Crystal  System  Method  Remark  Interstitial segregation energy from bulk MoSi2 at the lowest-energy segregation site (negative if exothermic) [eV]
interstitial C at the coincidence interface of tetragonal MoSi2(110) with O-terminated α-quartz SiO2(0001)  1 solute per 1.59 nm², 9:7 surface unit cell match, twist angle 19°, SiO2 strain 4.4% and 4%  RPBE  not checked against measurements; an idealized interface, with no sites tried inside the SiO2; the partner has distorted  -4.12